{"compound": "CaSc4Se5", "space_group": "C2/m, No. 12", "method": "r²SCAN", "closest Sc–Se contact distance [angstrom]": 2.64, "closest Ca–Se contact distance [angstrom]": 2.84}
{"compound": "Ca2Zn", "space_group": "C2/m, No. 12", "method": "r²SCAN", "stiffness coefficient c11 [GPa]": 27.3, "stiffness coefficient c12 [GPa]": 22.7, "stiffness coefficient c13 [GPa]": 19.4, "stiffness coefficient c22 [GPa]": 29.4, "stiffness coefficient c23 [GPa]": 19.4, "stiffness coefficient c33 [GPa]": 41.5}
{"compound": "β-Au2Al", "measured": "Au2Al (phase not stated): formation enthalpy -25 kcal/mol (298 K)", "method": "r²SCAN", "ΔHf [eV per atom]": -0.32}
{"compound": "Y6CO5", "space_group": "C2/m", "method": "r²SCAN", "Im ε_inter at ħω = 0.5 eV": 64, "Im ε_inter at ħω = 0.75 eV": 15, "Im ε_inter at ħω = 1 eV": 5.9, "Im ε_inter at ħω = 1.25 eV": 3.0, "Im ε_inter at ħω = 1.5 eV": 1.7, "Im ε_inter at ħω = 2 eV": 0.89}